tetragonal La2Rh4P3 (space group I-4m2, No. 119) | r2SCAN | EFG tensor eigenvalue Vzz for La: 4.46 ×10²¹ V/m² | (Vxx − Vyy)/Vzz at the La site: 0.54 | La quadrupolar coupling magnitude: 22.2 MHz | highest La NQR frequency: 4.61 MHz
orthorhombic Ba2ZnSn3 (space group Fmmm, No. 69) | r2SCAN | EFG tensor eigenvalue Vzz for Zn: 3.53 ×10²¹ V/m² | (Vxx − Vyy)/Vzz at the Zn site: 0.03 | Zn quadrupolar coupling magnitude: 10.4 MHz | highest Zn NQR frequency: 3.13 MHz